Computed values

formula	symmetry	case	theory	remark	result
monoclinic ZrO2	P21/c	Ru on Zr's site, in its lowest form at each charge	HSE06	the supercell may bias an open shell's anisotropy; not checked against measurements	(0/-1) charge transition level above the VBM at -1.5% hydrostatic volume change 2.810 eV; (0/-1) charge transition level above the VBM at +1.5% hydrostatic volume change 2.751 eV; defect level E(0/-1) − E<sub>v</sub>, (001) biaxial strain of -2% 2.993 eV; defect level E(0/-1) − E<sub>v</sub>, (001) biaxial strain of +2% 2.620 eV; Fermi level above E<sub>V</sub> at which the stable charge state changes between 0 and -1, at -1% strain under uniaxial stress along [100] 2.825 eV; Fermi level above E<sub>V</sub> at which the stable charge state changes between 0 and -1, at +1% strain under uniaxial stress along [100] 2.717 eV
beta-silicon nitride	No. 176	Mg–O defect pair (Mg<sub>Si</sub>–O<sub>i</sub>), most favourable atomic arrangement for each defect charge	HSE06	the supercell may bias an open shell's anisotropy; not checked against measurements	(-1/-2) charge transition level above the VBM at -1.5% hydrostatic volume change 1.666 eV; (-1/-2) charge transition level above the VBM at +1.5% hydrostatic volume change 1.715 eV; defect level E(-1/-2) − E<sub>v</sub>, (001) biaxial strain of -2% 1.514 eV; defect level E(-1/-2) − E<sub>v</sub>, (001) biaxial strain of +2% 1.866 eV; defect level E(-1/-2) − E<sub>v</sub> in the most stable orientation, uniaxially stressed along [100] to -1% strain 1.603 eV; defect level E(-1/-2) − E<sub>v</sub> in the most stable orientation, uniaxially stressed along [100] to +1% strain 1.657 eV
4H-silicon carbide	No. 186	As–F defect pair (As<sub>Si</sub>–F<sub>i</sub>), most favourable atomic arrangement for each defect charge	HSE06	the pair may not be bound; not checked against measurements	(+2/0) charge transition level above the VBM at -1.5% hydrostatic volume change 0.492 eV; (+2/0) charge transition level above the VBM at +1.5% hydrostatic volume change 0.527 eV; defect level E(+2/0) − E<sub>v</sub>, (001) biaxial strain of -2% 0.574 eV; defect level E(+2/0) − E<sub>v</sub>, (001) biaxial strain of +2% 0.277 eV; defect level E(+2/0) − E<sub>v</sub> in the most stable orientation, uniaxially stressed along [100] to -1% strain 0.467 eV; defect level E(+2/0) − E<sub>v</sub> in the most stable orientation, uniaxially stressed along [100] to +1% strain 0.445 eV
magnesium oxide	-	substitutional Nb on the Mg site, most favourable atomic arrangement for each defect charge	HSE06	the supercell may bias an open shell's anisotropy; not checked against measurements	(+3/+2) charge transition level above the VBM at -1.5% hydrostatic volume change 2.612 eV; (+3/+2) charge transition level above the VBM at +1.5% hydrostatic volume change 2.724 eV; ε(+3/+2) − E<sub>VBM</sub> at -2% (001) biaxial strain, lowest-energy orientation 2.514 eV; ε(+3/+2) − E<sub>VBM</sub> at +2% (001) biaxial strain, lowest-energy orientation 2.722 eV; defect level E(+3/+2) − E<sub>v</sub> in the most stable orientation, uniaxially stressed along [110] to -1% strain 2.608 eV; defect level E(+3/+2) − E<sub>v</sub> in the most stable orientation, uniaxially stressed along [110] to +1% strain 2.638 eV
gallium arsenide	-	W in an interstitial position, most favourable atomic arrangement for each defect charge	HSE06	-	(+2/+1) charge transition level above the VBM at -1.5% hydrostatic volume change 0.446 eV; (+2/+1) charge transition level above the VBM at +1.5% hydrostatic volume change 0.495 eV; ε(+2/+1) − E<sub>VBM</sub> at -2% (001) biaxial strain, lowest-energy orientation 0.366 eV; ε(+2/+1) − E<sub>VBM</sub> at +2% (001) biaxial strain, lowest-energy orientation 0.389 eV; defect level E(+2/+1) − E<sub>v</sub> in the most stable orientation, uniaxially stressed along [110] to -1% strain 0.403 eV; defect level E(+2/+1) − E<sub>v</sub> in the most stable orientation, uniaxially stressed along [110] to +1% strain 0.442 eV
wurtzite AlN	P63mc	Li on Al's site next to O on N's site, in its lowest form at each charge	HSE06	not checked against measurements	(0/-1) charge transition level above the VBM at -1.5% hydrostatic volume change 1.224 eV; (0/-1) charge transition level above the VBM at +1.5% hydrostatic volume change 1.236 eV; defect level E(0/-1) − E<sub>v</sub>, (001) biaxial strain of -2% 1.332 eV; defect level E(0/-1) − E<sub>v</sub>, (001) biaxial strain of +2% 1.096 eV; defect level E(0/-1) − E<sub>v</sub> in the most stable orientation, uniaxially stressed along [100] to -1% strain 1.250 eV; defect level E(0/-1) − E<sub>v</sub> in the most stable orientation, uniaxially stressed along [100] to +1% strain 1.203 eV
monoclinic hafnium oxide	No. 14	Si–Cu defect pair (Si<sub>Hf</sub>–Cu<sub>i</sub>), most favourable atomic arrangement for each defect charge	HSE06	the supercell may bias an open shell's anisotropy; not checked against measurements	(+3/+2) charge transition level above the VBM at -1.5% hydrostatic volume change 0.609 eV; (+3/+2) charge transition level above the VBM at +1.5% hydrostatic volume change 0.719 eV; defect level E(+3/+2) − E<sub>v</sub>, (001) biaxial strain of -2% 0.613 eV; defect level E(+3/+2) − E<sub>v</sub>, (001) biaxial strain of +2% 0.788 eV; Fermi level above E<sub>V</sub> at which the stable charge state changes between +3 and +2, at -1% strain under uniaxial stress along [100] 0.638 eV; Fermi level above E<sub>V</sub> at which the stable charge state changes between +3 and +2, at +1% strain under uniaxial stress along [100] 0.672 eV
gallium nitride	-	O–H defect pair (O<sub>N</sub>–H<sub>i</sub>), most favourable atomic arrangement for each defect charge	HSE06	the pair may not be bound; not checked against measurements	(+2/0) charge transition level above the VBM at -1.5% hydrostatic volume change 2.087 eV; (+2/0) charge transition level above the VBM at +1.5% hydrostatic volume change 2.117 eV; defect level E(+2/0) − E<sub>v</sub>, (001) biaxial strain of -2% 1.992 eV; defect level E(+2/0) − E<sub>v</sub>, (001) biaxial strain of +2% 2.081 eV; defect level E(+2/0) − E<sub>v</sub> in the most stable orientation, uniaxially stressed along [100] to -1% strain 2.048 eV; defect level E(+2/0) − E<sub>v</sub> in the most stable orientation, uniaxially stressed along [100] to +1% strain 2.094 eV
silicon	-	Tc at a substitutional site, most favourable atomic arrangement for each defect charge	HSE06	-	(0/-1) charge transition level above the VBM at -1.5% hydrostatic volume change 0.449 eV; (0/-1) charge transition level above the VBM at +1.5% hydrostatic volume change 0.477 eV; ε(0/-1) − E<sub>VBM</sub> at -2% (001) biaxial strain, lowest-energy orientation 0.388 eV; ε(0/-1) − E<sub>VBM</sub> at +2% (001) biaxial strain, lowest-energy orientation 0.342 eV; defect level E(0/-1) − E<sub>v</sub> in the most stable orientation, uniaxially stressed along [110] to -1% strain 0.394 eV; defect level E(0/-1) − E<sub>v</sub> in the most stable orientation, uniaxially stressed along [110] to +1% strain 0.434 eV
α-quartz silica	-	substitutional Cd on the Si site, most favourable atomic arrangement for each defect charge	HSE06	the supercell may bias an open shell's anisotropy; not checked against measurements	(-1/-2) charge transition level above the VBM at -1.5% hydrostatic volume change 3.132 eV; (-1/-2) charge transition level above the VBM at +1.5% hydrostatic volume change 3.149 eV; defect level E(-1/-2) − E<sub>v</sub>, (001) biaxial strain of -2% 3.114 eV; defect level E(-1/-2) − E<sub>v</sub> in the most stable orientation, uniaxially stressed along [100] to -1% strain 3.143 eV; defect level E(-1/-2) − E<sub>v</sub> in the most stable orientation, uniaxially stressed along [100] to +1% strain 3.136 eV
IGZO	No. 10	Li–Zn defect pair (Li<sub>Zn</sub>–Zn<sub>Ga</sub>), ordered cation sublattice, most stable configuration taken separately for each charge state	HSE06	the supercell may bias an open shell's anisotropy; its two charges lie on unlike sites or axes; not checked against measurements	(+1/0) charge transition level above the VBM at -1.5% hydrostatic volume change 0.123 eV; (+1/0) charge transition level above the VBM at +1.5% hydrostatic volume change 0.129 eV; Fermi level above E<sub>V</sub> at which the stable charge state changes between +1 and 0, at -1% strain under uniaxial stress along [100] 0.199 eV; Fermi level above E<sub>V</sub> at which the stable charge state changes between +1 and 0, at +1% strain under uniaxial stress along [100] 0.056 eV
zinc-blende GaP	F-43m	interstitial P, in its lowest form at each charge	HSE06	not checked against measurements	(0/-1) charge transition level above the VBM at -1.5% hydrostatic volume change 1.234 eV; (0/-1) charge transition level above the VBM at +1.5% hydrostatic volume change 1.229 eV; defect level E(0/-1) − E<sub>v</sub> in the most stable orientation, uniaxially stressed along [110] to -1% strain 1.191 eV; defect level E(0/-1) − E<sub>v</sub> in the most stable orientation, uniaxially stressed along [110] to +1% strain 1.207 eV